Computed values

1. partially Cl-substituted Ge(100)-(2×1) with one OH and one H per dimer and all OH on the same side of the row, 1.6 OH nm⁻² exchanged for Cl, removal of one surface atom as GeCl(g), 1.28 nm² cell: rev-vdW-DF2//r²SCAN+rVV10 (remark: not checked against measurements; an upper bound) removal energy of the most easily removed site found, with surface species providing any ligands 4.01 eV